First-principles data

Calculations on trigonal Nb2HfTe6 [P-31m, #162] with rVV10 yield a formation energy from the elements of -0.47 eV per atom.
With HSE, we obtain for monoclinic ordered Sn0.2Si0.4Ge0.4 [Cm, #8] (P = 1 GPa) a frequency of the lowest Γ-point optical mode (negative values denote imaginary frequencies) of 62.47 cm^-1.
With PET-MAD-S 1.6+D3(BJ) (machine-learned potential), we obtain for Rb4SSe [P4/mmm] (-0.5% biaxial strain in the (001) plane) (remark: without LO-TO splitting) a highest optical phonon frequency at Γ of 169 cm^-1.
Calculations on YAgO2 [P63/mmc] (at 4 GPa) with GGA-PBEsol (remark: without LO-TO splitting) yield a highest optical phonon frequency at Γ of 678 cm^-1.
Calculations on tetragonal ordered Cd0.25Hg0.25Zn0.5S [I-4, #82] (in the unit cell of CdHgZn2Se4) with GGA-PBEsol yield a frequency of the lowest Γ-point optical mode (negative values denote imaginary frequencies) of 44.87 cm^-1.
With MACE-MPA-0+D3(BJ) (machine-learned potential), we obtain for orthorhombic CuCsSe [Cmcm, #63] a frequency of the lowest Γ-point optical mode (negative values denote imaginary frequencies) of 23.18 cm^-1.
Calculations on tetragonal AgCs2I [P4/mmm, #123] with HSE yield a formation energy from the elements of -0.81 eV per atom.
Calculations on monoclinic ordered AgInSe1.5S0.5 [Pm, #6] with HSE yield a mixing enthalpy with respect to Pmn21 AgInS2 and Pmn21 AgInSe2 of -2.423 meV per atom.